DFT results

We ran r2SCAN+rVV10 on Hg3UCl6 (C2/c, monoclinic) and found that its nearest neighbours (U–Cl) is 2.53 Å and its nearest neighbours (Hg–Hg) is 2.68 Å.
We ran r2SCAN on LiRa2AtO6 (Fm-3m, cubic) and found that its nearest neighbours (At–O) is 2.00 Å, its nearest neighbours (Li–O) is 2.25 Å and its nearest neighbours (Ra–O) is 3.01 Å.
When Ba3In2Sn3 (Cmcm, orthorhombic) is calculated with r2SCAN, the nearest neighbours (In–Sn) is 2.99 Å, the nearest neighbours (Ba–Sn) is 3.44 Å and the nearest neighbours (Ba–In) is 3.59 Å.
We ran r2SCAN on potassium phosphate tribasic (Pnma, orthorhombic) and found that its nearest neighbours (P–O) is 1.55 Å and its nearest neighbours (K–O) is 2.56 Å.
When CaLuNi2Al4 (Amm2, orthorhombic) is calculated with r2SCAN, the nearest neighbours (Ni–Al) is 2.43 Å, the nearest neighbours (Ca–Ni) is 2.75 Å and the nearest neighbours (Lu–Ni) is 2.76 Å.
When RbAgOsBr6 (C2, monoclinic) is calculated with r2SCAN+rVV10, the nearest neighbours (Os–Br) is 2.48 Å, the nearest neighbours (Ag–Br) is 2.79 Å and the nearest neighbours (Rb–Br) is 3.32 Å.
When Y3CoPd (P21/m, monoclinic) is calculated with r2SCAN, the nearest neighbours (Co–Co) is 2.21 Å, the nearest neighbours (Y–Co) is 2.83 Å and the nearest neighbours (Y–Pd) is 2.88 Å.
When Ta3Mo5 (R-3m, rhombohedral) is calculated with r2SCAN, the nearest neighbours (Mo–Mo) is 2.74 Å and the nearest neighbours (Ta–Mo) is 2.74 Å.
We ran r2SCAN+rVV10 on KIrCl4 (C2/c, monoclinic) and found that its nearest neighbours (Ir–Cl) is 2.33 Å and its nearest neighbours (K–Cl) is 3.01 Å.
We ran r2SCAN on MgNiBN (P4/nmm, tetragonal) and found that its nearest neighbours (B–N) is 1.38 Å, its nearest neighbours (Ni–B) is 2.05 Å and its nearest neighbours (Mg–N) is 2.10 Å.
We ran r2SCAN+rVV10 on CsMgP (P4/nmm, tetragonal) and found that its nearest neighbours (Mg–P) is 2.64 Å and its nearest neighbours (Cs–P) is 3.59 Å.
We ran r2SCAN+U on Rb2VF5 (P4/mmm) and found that its nearest neighbours (V–F) is 1.91 Å and its nearest neighbours (Rb–F) is 2.97 Å.
When Ag4P3Se4 (P-1) is calculated with r2SCAN, the nearest neighbours (P–Se) is 2.23 Å, the nearest neighbours (Ag–P) is 2.39 Å and the nearest neighbours (Ag–Se) is 2.53 Å.
We ran r2SCAN on Yb3Rh3Ga8 (Immm, orthorhombic) and found that its nearest neighbours (Rh–Ga) is 2.52 Å, its nearest neighbours (Yb–Ga) is 3.00 Å and its nearest neighbours (Yb–Rh) is 3.00 Å.
When ScMnZn11 (C2/m) is calculated with r2SCAN, the nearest neighbours (Zn–Zn) is 2.52 Å, the nearest neighbours (Mn–Zn) is 2.55 Å and the nearest neighbours (Sc–Zn) is 3.05 Å.
When CuS2O5 (C2/c, monoclinic) is calculated with r2SCAN+rVV10, the nearest neighbours (S–O) is 1.49 Å and the nearest neighbours (Cu–O) is 1.93 Å.